Simulation summary

Within PBE+D3(BJ), demicheleite-(Br) (BiSBr) [Pnma] (+1% biaxial strain in the (010) plane) is found to have an effective mass of electrons of 0.39 mₑ.
Within DFT-LDA, InGaO3 [No. 148] (at 4 GPa) is found to have an effective mass of electrons of 0.19 mₑ.
Within DFT (PBEsol), a freestanding sheet of ordered W0.5Mo0.5S2 (-1.5% biaxial strain in its plane) is found to have an effective mass of electrons of 0.64 mₑ.
Within DFT (PBE), ordered HTa0.5Nb0.5O3 [No. 146] is found to have an effective mass of electrons of 0.72 mₑ.
Within DFT (PBEsol), Sr2ZrSnO6 [No. 83] (-1% biaxial strain in the (001) plane) is found to have an effective mass of electrons of 0.46 mₑ.
Within DFT (PBE), GaBiO3 [No. 167] is found to have an effective mass of electrons of 0.45 mₑ.
Within DFT (PBEsol), ZnAl2ZrN4 [Pm] is found to have an effective mass of electrons of 0.35 mₑ.
Within PBEsol+D3(BJ), Ca3SeTe2 [No. 187] is found to have an effective mass of electrons of 0.45 mₑ.
A freestanding sheet of Sn2SbPCl2 (on the lattice of Sn2AsPCl2) was studied in DFT (PBEsol) (remark: doubtful), where its effective mass of electrons equals 0.32 mₑ.
cubic perovskite PbZrO3 was studied in DFT-LDA, where its effective mass of electrons equals 0.27 mₑ.
α-Bi2SeO5 [Aem2] (-1.5% biaxial strain in the (100) plane) was studied in rev-vdW-DF2, where its effective mass of electrons equals 0.81 mₑ.
InGa2Al3Sb6 [No. 157] (-3.6% uniaxial strain along [0001]) was studied in DFT (PBE) (remark: doubtful: the gap is so narrow that the bands may be inverted), where its effective mass of electrons equals 0.11 mₑ.